HSE06 gives K2HfI6 (space group C2/m) a calculated Eg of 3.11 eV.